DFT results

r2SCAN+D3(BJ)-ATM run on MoNb₂TaP₄ [Pmm2] finished: atomic volume = 15.4 Å³ per atom
GGA-PBEsol run on Ga₃In₂Ge [Pm] finished: atomic volume = 20.5 Å³ per atom
GGA-PBEsol run on Ti2Ni2Pd [C2/m] finished: atomic volume = 13.2 Å³ per atom
PET-OMat-S (machine-learned potential) run on GaV₆Ti [Amm2] finished: atomic volume = 14.0 Å³ per atom
r2SCAN+D3(BJ) run on AlSiS [R-3m], at 4 GPa finished: atomic volume = 19.8 Å³ per atom
HSE run on HgMgSe2 [Pmc21], +3.6% biaxial strain in the (001) plane finished: atomic volume = 29.0 Å³ per atom
r2SCAN+D3(BJ) run on SnZr₂Se₆ [P-3m1] finished: atomic volume = 25.8 Å³ per atom
HSE run on Cd₂Pb₂S₃Te [Cm], uniaxial [010] strain of +1.6% finished: atomic volume = 26.4 Å³ per atom
PET-OMat-S (machine-learned potential) run on weberite-type TaLa₃O₇, uniaxial [100] strain of +1% finished: atomic volume = 15.3 Å³ per atom
GFN1-xTB (tight binding) run on MoWS₃Se [P3m1], uniaxial [0001] strain of +2.4% (remark: doubtful: it relaxed to a cell whose proportions differ from the given one's by over 8%) finished: atomic volume = 18.1 Å³ per atom
OFR2 run on half-Heusler PbPtHf finished: atomic volume = 21.8 Å³ per atom
HSE run on Al₄V₄Nb₃Ta [Pmm2] finished: atomic volume = 15.4 Å³ per atom